First-principles data

Crystal, Space group, Method, Volume per atom [Å^3/atom]
Zn₄CdSe₂Te₃, "Cm, No. 8", PET-OMAD-S (machine-learned potential), 27
Al₂In₂PAs₃, "Cmm2, No. 35", MACE-MPA-0 (machine-learned potential), 26
Ti₅Co₇ intermetallic, "P3̄m1, No. 164", MACE-MPA-0 (machine-learned potential), 13
K₂Na₂Ag₂SbBi, "Pm, No. 6", DFT-PBEsol, 30
Na3Li2SbO5, Cm, N12, 12
BaCaCdPBi, "Cmc2₁, No. 36", hybrid DFT (HSE06), 31
strontium zirconium oxide Sr₆ZrO₈, "Fm3̄m, No. 225", hybrid DFT (HSE06), 17
rubidium magnesium tin telluride Rb₂MgSnTe₄, "I4̄2m, No. 121", hybrid DFT (HSE06), 37